{"formula": "trigonal SiC (silicon carbide)", "sg": "P-3m1", "xc": "evGW@r²SCAN", "remark": "doubtful", "calculated Eg (direct) [eV]": 3.848, "expt.": "SiC (cubic, F-43m): smallest direct gap 6.0 eV (300 K)"}
{"formula": "Cs2PbTe2", "sg": "Ibam", "case": "-1.2% biaxial strain in the (001) plane", "xc": "HSE06", "calculated Eg (direct) [eV]": 2.125, "energy difference ΔE with respect to the unstrained lattice [meV atom⁻¹]": 1.217, "mean in-plane stress σ∥ (positive = tensile) [GPa]": -0.315}
{"formula": "ZnTe", "sg": "Pnma", "case": "at 1 GPa", "xc": "HSE06", "calculated Eg (direct) [eV]": 2.396, "expt.": "ZnTe (cubic, F-43m) at ambient pressure: band gap 2.25 eV (300 K)"}
{"formula": "ScCuTe2", "sg": "R-3m", "xc": "r²SCAN", "calculated Eg (direct) [eV]": 0.899}
{"formula": "orthorhombic F4MgPb", "sg": "Cmcm", "case": "on the lattice of BaMgF4", "xc": "r²SCAN", "calculated Eg (direct) [eV]": 5.677}
{"formula": "C6H12N2PdS4", "sg": "P-1", "case": "-2% biaxial strain in the (100) plane", "xc": "r²SCAN+rVV10", "calculated Eg (direct) [eV]": 2.438}
{"formula": "orthorhombic Cl (chlorine)", "sg": "Cmce", "case": "+1.5% uniaxial strain along [100]", "xc": "DSH", "remark": "doubtful: the cell may not be fully relaxed", "calculated Eg (direct) [eV]": 6.581}
{"formula": "BaBF5", "sg": "Pmn21", "case": "+1.5% biaxial strain in the (001) plane", "xc": "HSE03", "calculated Eg (direct) [eV]": 9.438}